Calculated properties

HfSnSi2O8 (space group Cmmm), neutral point defect Hf_{Sn}, 48-atom host supercell by hybrid DFT (HSE06) => calculated widest band gap in the vicinity of the Fermi level 4.322 eV, calculated energy separation between the highest filled and lowest empty states 4.322 eV
In3Al2As5 (space group I-4m2), neutral point defect V_{As} (next to 2 Al and 2 In), 30-atom host supercell by hybrid DFT (HSE06) => calculated widest band gap in the vicinity of the Fermi level 0.919 eV, calculated energy separation between the highest filled and lowest empty states 0.000 eV
K4CdCl6 (space group R-3c), neutral point defect V_{K} (8-fold site), 44-atom host supercell by DD-RSH-CAM (remark: doubtful: the k-mesh, or the interpolation on it, may be too coarse) => calculated widest band gap in the vicinity of the Fermi level 6.434 eV, calculated energy separation between the highest filled and lowest empty states 1.129 eV
Ba3In2O5Se (space group P4/mmm), neutral point defect V_{Ba} (12-fold site), 33-atom host supercell by DFT (r2SCAN) => calculated widest band gap in the vicinity of the Fermi level 1.737 eV, calculated energy separation between the highest filled and lowest empty states 0.000 eV